With GGA-PBEsol, we obtain for rhombohedral CuNi (#166) (with the lattice vectors of PdNi) a mean Fermi velocity ⟨v_F⟩ of 2.966 10⁵ m/s and a max. atomic spin moment m_s of 0.193 Bohr magnetons. With LDA, we obtain for trigonal Al₂Cu (#164) (biaxial ε_∥ = +2.4%, (0001) plane) (remark: doubtful) a mean Fermi velocity ⟨v_F⟩ of 9.822 10⁵ m/s. Calculations on 1T-PdTe₂ (at p = 6 GPa) with rSCAN (remark: doubtful) yield a mean Fermi velocity ⟨v_F⟩ of 6.881 10⁵ m/s. Calculations on 1T-TiSe₂ (#164) (biaxial ε_∥ = +2%, (0001) plane) with LDA yield a mean Fermi velocity ⟨v_F⟩ of 3.937 10⁵ m/s, a strain energy of 5.920 meV per atom and an avg. in-plane stress (+ = tension) of 2.781 GPa. With r²SCAN+D3(BJ), we obtain for tetragonal InBi (#129) (biaxial ε_∥ = +1.5%, (001) plane) (remark: doubtful: the k-mesh, or the interpolation on it, may be too coarse) a mean Fermi velocity ⟨v_F⟩ of 6.586 10⁵ m/s. With GGA-PBE, we obtain for hexagonal TaSi (#194) (remark: doubtful) a mean Fermi velocity ⟨v_F⟩ of 3.796 10⁵ m/s. With r²SCAN+D3(BJ)+SOC, we obtain for cubic YSn₃ (#225) (at p = 2 GPa) (remark: doubtful) a mean Fermi velocity ⟨v_F⟩ of 6.215 10⁵ m/s. Calculations on cubic PdSb (#216) with SCAN (remark: doubtful) yield a mean Fermi velocity ⟨v_F⟩ of 8.311 10⁵ m/s.